PBE+D4 gives a substitutional P impurity at the S site (P_{S}) (site 2 of 3) in trigonal Zn2Cd4S3Se3 [No. 156] (1 in 9) (remark: doubtful: it includes the strain energy of another functional's geometry) a substitution energy E_sub of 2.48 eV.